Simulation summary

Formula  Space group  System  Method  Remark  Result  expt.
KLaTi2O6  Fm-3m  -  SevenNet-l3i5 (machine-learned potential)  -  lowest zone-centre optic mode frequency (negative when imaginary) -152.1 cm⁻¹  -
anatase-type SnO2  I41/amd  +2.4% biaxial strain in the (001) plane  revPBE+D3(BJ)  -  lowest zone-centre optic mode frequency (negative when imaginary) 136.2 cm⁻¹; average ε_∞ 4.324; orientationally averaged refractive index in the long-wavelength limit 2.079  unstrained SnO2 (rutile, P42/mnm): electronic permittivity 4; unstrained SnO2 (tetragonal, P42/mnm): refractive index 1.996 (at 589 nm)
tetragonal Al6HgZn  P4/mmm, no. 123  -  DFT (PBEsol)  -  lowest zone-centre optic mode frequency (negative when imaginary) 39.28 cm⁻¹  -
Hf2ZrS6  C2/m  -3% biaxial strain in the (001) plane  PET-OMat-S+D3(BJ) (machine-learned potential)  -  lowest zone-centre optic mode frequency (negative when imaginary) 56.72 cm⁻¹  -
monoclinic S4SnZr  P2/m, no. 10  uniaxial strain ∥ [001]: +2%, transverse dimensions constant  DFT (LDA)  -  lowest zone-centre optic mode frequency (negative when imaginary) 39.81 cm⁻¹  -
SrTiO3  Imma  -  DFT (PBEsol)  -  lowest zone-centre optic mode frequency (negative when imaginary) -56.03 cm⁻¹; average ε_∞ 6.373; orientationally averaged refractive index in the long-wavelength limit 2.525  SrTiO3 (Pm-3m): electronic permittivity 6.1 (from refractive index squared), refractive index 2.41 (visible light)
WC-type NTa  -  (0001) plane strained biaxially by +1.2%  MACE-MPA-0 (machine-learned potential)  -  lowest zone-centre optic mode frequency (negative when imaginary) 413.3 cm⁻¹  -
ZrSiC2  R3m  +4.5% biaxial strain in the (0001) plane, other dimensions held  DFT (PBE)  -  lowest zone-centre optic mode frequency (negative when imaginary) 153.2 cm⁻¹  -
orthorhombic Al3As5Ga3N  Pmm2, no. 25  -  GFN1-xTB (tight binding)  -  lowest zone-centre optic mode frequency (negative when imaginary) 39.14 cm⁻¹  -
orthorhombic AsGaIn2Sb2  Imm2, no. 44  -  DFT (PBEsol)  -  lowest zone-centre optic mode frequency (negative when imaginary) 39.28 cm⁻¹  -
tetragonal N5V4Zr  I4/mmm, no. 139  -  PET-OMat-S (machine-learned potential)  -  lowest zone-centre optic mode frequency (negative when imaginary) -47.70 cm⁻¹  -
monoclinic In2N7Sc5  C2/m, no. 12  -  MACE-MPA-0 (machine-learned potential)  -  lowest zone-centre optic mode frequency (negative when imaginary) 102.1 cm⁻¹  -
monoclinic BiLiO3  P2_1/c, no. 14  -  PET-MAD-S 1.6 (machine-learned potential)  -  lowest zone-centre optic mode frequency (negative when imaginary) 59.29 cm⁻¹  -
cubic AsNa3  Fm-3m, no. 225  -  SevenNet-0+D3(BJ) (machine-learned potential)  -  lowest zone-centre optic mode frequency (negative when imaginary) 89.71 cm⁻¹  -
monoclinic GeSi2Sn  Pm, no. 6  (010) plane strained biaxially by +3%  DFT (PBE)  -  lowest zone-centre optic mode frequency (negative when imaginary) 48.75 cm⁻¹  -
trigonal Ga3InSSe3  P3m1, no. 156  -  PBE+D3(BJ)  -  lowest zone-centre optic mode frequency (negative when imaginary) 19.79 cm⁻¹  -
epsilon-FeSi  -  (111) plane strained biaxially by +1%  DFT (PBEsol)  -  lowest zone-centre optic mode frequency (negative when imaginary) 206.7 cm⁻¹  -
rhombohedral C2N3Nb5  R-3m, no. 166  -  PET-OMAD-S (machine-learned potential)  -  lowest zone-centre optic mode frequency (negative when imaginary) 85.80 cm⁻¹  -
Ni3Fe3Sn2  P-6m2  -  MACE-MPA-0 (machine-learned potential)  -  lowest zone-centre optic mode frequency (negative when imaginary) 84.84 cm⁻¹  -
TaSiGe2  P-4m2  -  PET-OMat-S (machine-learned potential)  doubtful: it relaxed to a cell whose proportions differ from the given one's by over 8%  lowest zone-centre optic mode frequency (negative when imaginary) 43.22 cm⁻¹  -
trigonal CuILuN  P3m1, no. 156  -  DFT (PBEsol)  -  lowest zone-centre optic mode frequency (negative when imaginary) 49.13 cm⁻¹  -
hexagonal AlBNP  P-6m2, no. 187  -  PBE+D3(BJ)  -  lowest zone-centre optic mode frequency (negative when imaginary) 49.97 cm⁻¹  -
orthorhombic TiW6  Fmmm, no. 69  -  EAM (force field)  -  lowest zone-centre optic mode frequency (negative when imaginary) 44.40 cm⁻¹  -
cubic perovskite O3PbSn  Pm-3m, no. 221  -  DFT (PBE)  -  lowest zone-centre optic mode frequency (negative when imaginary) -111.0 cm⁻¹; average ε_∞ 6.253; orientationally averaged refractive index in the long-wavelength limit 2.501; extraordinary minus ordinary refractive index 0.000  -